DFT results

r²SCAN predicts that Ti2Co2Ni2GaAl (No. 115) has a density of states within about 0.4 eV of the Fermi level of 0.317 states/eV per atom, a spin polarisation near the Fermi level of 38.93 % and a largest spin moment on one atom of 1.413 μB.
PBEsol predicts that a neutral Ti-on-Hf antisite (next to 6 C) in Hf3Ti2C2N3 (R-3m) (40-atom cell) has a density of states within about 0.4 eV of the Fermi level of 0.296 states/eV per atom.
PBEsol gives RhAg7 (No. 225) a density of states within about 0.4 eV of the Fermi level of 0.449 states/eV per atom, a shear modulus (Hill average) of 36.61 GPa, a Young's modulus (Hill average) of 100.7 GPa, an elastic constant C11 of 159.8 GPa, an elastic constant C12 of 121.7 GPa and an elastic constant C44 of 56.64 GPa.
HISS predicts that Pd5Al3 (Pbam) has a density of states within about 0.4 eV of the Fermi level of 0.247 states/eV per atom.
r²SCAN predicts that a Pt-for-Si substitution (PtSi) in Fe5B2Si (No. 140) (1 in 4) has a density of states within about 0.4 eV of the Fermi level of 0.514 states/eV per atom, a spin polarisation near the Fermi level of -34.68 %, a net spin moment of the cell of 47.03 μB and a largest spin moment on one atom of 2.614 μB.
HSE06 predicts that a neutral Hf vacancy (VHf) in HfTi2N3 (No. 129) (48-atom cell) has a density of states within about 0.4 eV of the Fermi level of 0.272 states/eV per atom.
PBEsol gives a Ge-for-C substitution (GeC) (site 2 of 5) in Zr2Ta2MoC5 (No. 44) (1 in 15) (remark: doubtful: it relaxed to a cell whose proportions differ from the given one's by over 8%) a density of states within about 0.4 eV of the Fermi level of 0.319 states/eV per atom.
HISS gives a neutral Al vacancy (9-fold site) in Sc3NiAl5 (P31m) (27-atom cell) a density of states within about 0.4 eV of the Fermi level of 0.310 states/eV per atom.